DFT (PBEsol) predicts that Ti₂NbVSi₈ (C222) ([010]–[100] shear strain: +6.75%) has an average nearest-neighbour interatomic distance of 2.490 Å, a shortest center-to-vertex distance in the Ti coordination polyhedron of 2.517 Å and a largest Ti–ligand distance in the first coordination shell of 2.783 Å.

DFT (PBEsol) gives sodium lanthanum titanate (P4/mmm) a formation energy from the elements of -3.11 eV/atom.

DFT (PBE) predicts that tetragonal tungsten disilicide ((001)-plane biaxial strain: +1%) has an average DOS within approximately ±0.2 eV of the Fermi level of 0.089 states/eV per atom, a strain energy per atom of 3.929 meV atom⁻¹ and a mean biaxial stress (tension positive) of 4.826 GPa.

DFT (PBE) predicts that MoSi2-type Ti₂Zn has a ρ0λ averaged over transport directions of 10.11 10⁻¹⁶ Ω m², a ρλ figure of merit for basal-plane transport of 9.730 10⁻¹⁶ Ω m², a ρλ product along [001] of 10.97 10⁻¹⁶ Ω m², a Voigt-Reuss-Hill Poisson ratio ν_VRH of 0.313, a longitudinal sound speed in the polycrystalline material of 5.675 km/s and an aggregate shear-wave velocity VS of 2.963 km/s.

r2SCAN meta-GGA gives ordered Zr₀.₅Hf₀.₅O₂ (P4̄m2) a volume per atom of 11.1 Å3/atom.

MACE-MPA-0+D3(BJ) (machine-learned potential) predicts that wurtzite cadmium selenide has a C44 of 9.58 GPa, a Voigt-Reuss-Hill Poisson ratio ν_VRH of 0.379, a longitudinal sound speed in the polycrystalline material of 3.296 km/s, an aggregate shear-wave velocity VS of 1.453 km/s and a Debye temperature ΘD from the average sound velocity of 159.0 K. Measurements on it find a C44 of 13.4 GPa (hexagonal, single crystal, 298 K), a Poisson's ratio of 0.37, a longitudinal speed of sound of 3.86 km/s (single crystal, 300 K, piezoelectrically active mode), a transverse speed of sound of 1.54 km/s (300 K) and a Debye temperature of 180 K.

WC gives YGa₂ (P6/mmm) (+3% axial strain in the [0001] direction) an average DOS within approximately ±0.2 eV of the Fermi level of 0.402 states/eV per atom and an average Fermi velocity of 6.491 10⁵ m/s.

HSE06 hybrid DFT predicts that ordered Ti₀.₂₅Zr₀.₇₅O₂ (I4/mmm) (external pressure of 4 GPa) has a theoretical VBM–CBM gap of 3.37 eV.

DFT (PBEsol) predicts that ordered In₀.₅Al₀.₅N (P3m1) (in the unit cell of GaAlN₂) has a low-frequency dielectric constant of 8.9.

CHGNet 0.3.0 (machine-learned potential) predicts that fcc cobalt has a longitudinal sound speed in the polycrystalline material of 4.474 km/s, an aggregate shear-wave velocity VS of 2.244 km/s and a Debye temperature ΘD from the average sound velocity of 339.4 K. Measurements on Co (Fm-3m) find a Debye temperature of 410 K (cubic). Measurements on Co (P63/mmc) find a longitudinal speed of sound of 5.73 km/s (298 K) and a transverse speed of sound of 3.1 km/s (293 K).

r2SCAN meta-GGA predicts that Y₃Sc₄N₇ (C2/m) (48% unlike-species pairs, C2/m ordering) has a volume per atom of 12.9 Å3/atom.

optB86b-vdW gives MgZr₂N₃I (P4/mmm) a theoretical VBM–CBM gap of 0.00 eV.